Simulation summary

Task: estimate the LDA result for NbPdSi(112) surface (space group Pnma).
Answer: E_surf 2.3 J m-2

Task: estimate the PBEsol result for W7Mo24Pt(110) surface (space group Fm-3m).
Answer: E_surf 3.1 J m-2

Task: estimate the r²SCAN result for the (11-20) surface of Hf5Sn2 (space group R-3m).
Answer: E_surf 1.4 J m-2

Task: estimate the r²SCAN result for GeSb3Se6(01-18) surface (space group R3).
Answer: E_surf 0.1 J m-2